First-principles data

compound & system & theory & remark & result \\
\hline
4H-SiC(0001), with one OH on each top Si atom & reaction Mo(PhEt)2 → Mo(PhEt)* + PhEt (Mo(PhEt)2 = bis(ethylbenzene)molybdenum), 0.98 nm² cell & r²SCAN+rVV10 & not checked against measurements; on the hexagonally stacked one of this polytype's two terraces; the path was followed in a higher electronic state & energy change of reaction from isolated reactants to adsorbed products 0.43 eV; energy of desorption of the volatile product 0.68 eV \\
amorphous HfO$_2$ with 6.7 OH/nm² & reaction [C6H6N]* + HfCpCl3 → Cl* + [C6H6N]Hf(C5H5)Cl2 (HfCpCl3 = trichloro(cyclopentadienyl)hafnium) at a full inhibitor layer of aniline (bound by aniline + OH* → C6H6N* + H2O; 4.2 per nm²), less one molecule per cell,, in-plane cell area 1.19 nm² & rev-vdW-DF2//r²SCAN+rVV10 & not checked against measurements; one patch of a glass that a learned potential made & reaction energy to the fully separated products, referenced to the separated reactants 0.25 eV \\
clean copper (111) surface & reaction HfCp(NMe2)3 → C11H22HfN3* + H* (by C-H scission; HfCp(NMe2)3 = (cyclopentadienyl)tris(dimethylamido)hafnium) at a full inhibitor layer of thiophene (bound by thiophene → C4H3S* + ½ H2; 4.7 per nm²), in-plane cell area 1.48 nm² & r²SCAN+rVV10 & not checked against measurements; a product has no bond to the surface, and might desorb & energy change of reaction from isolated reactants to adsorbed products 0.72 eV \\
wurtzite CoO(0001) with 5.7 bridging OH per nm² (a model of cobalt's native oxide) & reaction Ru(acac)2(CO)2 → Ru(acac)(CO)2* + acac* (Ru(acac)2(CO)2 = bis(acetylacetonato)dicarbonylruthenium), 1.40 nm² cell & r²SCAN+rVV10 & not checked against measurements & annealed-surface reaction energy, separated reactants to adsorbed products -1.55 eV \\
bare Mo(110) & reaction Hf(MeCp)2Me2 → HfC12H13* + H* + CH3* + CH3* (in which further bonds part too; Hf(MeCp)2Me2 = dimethylbis(methylcyclopentadienyl)hafnium), 1.12 nm² cell & RPBE//r²SCAN+rVV10 & not checked against measurements; other bonds change too & energy change of reaction from isolated reactants to adsorbed products -0.67 eV \\
a-WO$_3$ with 4.1 OH/nm² (W native oxide model) & reaction O-H* + Ru(EtCp)(dmpd) → O-Ru(EtCp)* + Hdmpd (Ru(EtCp)(dmpd) = (2,4-dimethylpentadienyl)(ethylcyclopentadienyl)ruthenium), in-plane cell area 1.46 nm² & HSE06-D3(BJ)//r²SCAN+rVV10 & not checked against measurements; one patch of a glass that a learned potential made & energy change of reaction from isolated reactants to adsorbed products -1.25 eV; reaction energy to the fully separated products, referenced to the separated reactants 0.03 eV; energy of desorption of the volatile product 1.28 eV \\
clean tungsten (110) surface & reaction HfCl4 → HfCl3* + Cl* at a full inhibitor layer of 1,2-ethanedithiol (bound by ethanedithiol → C2H5S2* + ½ H2; 3.4 per nm²), less one molecule per cell,, in-plane cell area 1.48 nm² & rev-vdW-DF2//r²SCAN+rVV10 & not checked against measurements & energy change of reaction from isolated reactants to adsorbed products -1.98 eV \\
bare (100) face of TiN & reaction LaCp3 → C15H14La* + H* (by C-H scission, on the surface's metal atoms; LaCp3 = tris(cyclopentadienyl)lanthanum), in-plane cell area 1.16 nm² & optB88-vdW//r²SCAN+rVV10 & not checked against measurements & energy change of reaction from isolated reactants to adsorbed products -1.23 eV \\